formula	system	theory	remark	atomic s spin population ρs in the PAW sphere [electrons]	atomic p spin population (PAW sphere) [electrons]	on-site d spin population (PAW sphere) [electrons]
a-InGaZnO4 (cooling rate 3 K/ps)	In atom (neighbours O at 2.14, 2.15, 2.18, 2.22, 2.31 and 2.52 Å; nearest metal Zn at 3.03 Å; 2.76 Å from the defect) at interstitial H (charge 0; as H on metal; nearest metals In at 2.0 Å, Ga at 2.1 Å, Ga at 2.7 Å, Ga at 2.7 Å and In at 2.8 Å)	r2SCAN meta-GGA	a learned potential made the glass; the structure isn't a minimum in HSE06; this form is never the stable one in HSE06	-0.002	-0.002	0.000